{"formula": "low-density a-InGaZnO4 (ρ = 4.75 g/cm³)", "case": "O atom (bonded to 2 In and 2 Zn at 2.01 to 2.18 Å), quenched sample no. 8, free of defects", "xc": "r2SCAN with semicore states", "remark": "such values missed their lab check; a learned potential made the glass", "C_Q (e²qQ/h) of ¹⁷O [MHz]": 2.40}
{"formula": "β-Si3N4(0001) with 6.0 NH2 and 6.0 NH per nm²", "case": "band of the antisymmetric N-H stretch of hydrogen-bonded NH2 bonded to Si (one mode per cell) at the reacting site after the step N-H* + MoF6 → N-MoF5* + HF, 1.5 nm² cell", "xc": "PBEsol", "remark": "such values missed their lab check in r2SCAN+rVV10; the product may have lower forms", "harm. freq. [cm^-1]": 3472}
{"formula": "amorphous In-Ga-Zn oxide (In:Ga:Zn = 2:1:1)", "case": "O atom (bonded to 3 In and 1 Zn; 3.55 Å from the defect) at interstitial H (charge -1; as H on metal; nearest metals In at 1.8 Å, Ga at 2.6 Å, Zn at 2.7 Å, Zn at 2.7 Å and In at 2.7 Å)", "xc": "HSE06 on r2SCAN geometries", "remark": "such values missed their lab check; a learned potential made the glass; usually not the lowest form at this charge; includes a lasting rearrangement of the glass", "C_Q (e²qQ/h) of ¹⁷O [MHz]": 1.90}
{"formula": "pristine (110) facet of Mo", "case": "ordered monolayer of the carboxylic acid C9H18O2 (R-COOH → RCOO* + ½ H2, R = octyl), Γ = 4.09 molecules nm⁻², 2/cell", "xc": "rev-vdW-DF2", "remark": "not checked against measurements", "substrate work function before coating [eV]": 4.84}
{"formula": "zinc-blende AsGa", "case": "Na interstitial (Na(i)), defect charge +1, carrier-phonon scattering not included", "xc": "PBEsol (partly with r2SCAN force constants) + T-matrix and Boltzmann transport", "remark": "the same calculation in r2SCAN missed its lab check on dopants that give free carriers; the defect's scattering is probably a little low", "lattice thermal conductivity at 300 K for a defect concentration of 1 × 10¹⁷ cm⁻³ [W/mK]": 35.9, "phonon thermal conductivity at 300 K and a defect density of 1 × 10¹⁸ cm⁻³ [W/mK]": 35.8, "lattice thermal conductivity (LTC) with 1 × 10^19 defects/cm^3 at T = 300 K [W/mK]": 34.6, "lattice thermal conductivity at 300 K for a defect concentration of 1 × 10²⁰ cm⁻³ [W/mK]": 27.7, "κph (T = 300 K, n_def = 1 × 10²¹ cm⁻³) [W/mK]": 15.3}
{"formula": "the gas-phase dissociation AsHMe → AsMe + H", "xc": "CCSD(T)//ωB97X-D3(BJ)", "remark": "not checked against measurements", "bond dissociation energy at 0 K [eV]": 2.86}
{"formula": "Dy-substituted m-phase Hf0.5Zr0.5O2 (P21/c) with a Dy cation fraction of 6.25% and a compensating O-vacancy fraction of 1.56%", "case": "fully relaxed, single Hf15Zr15Dy2O63 SQS", "xc": "r2SCAN", "remark": "not checked against measurements", "min(apc, bpc, cpc) [Å]": 5.169, "intermediate axis length of the pseudocubic unit cell [Å]": 5.211, "largest pseudocubic lattice parameter [Å]": 5.338}
{"formula": "OH-terminated amorphous HfO2 (6.7 OH nm⁻²)", "case": "band of the bend of OH bonded to two Hf (the highest in wavenumber of 5 such; one mode per cell), 1.2 nm² surface cell", "xc": "r2SCAN+rVV10", "remark": "not checked against measurements; one small patch, and a learned potential made the glass", "IR band intensity per simulation cell (electric field along the surface normal) [km/mol]": 3.2}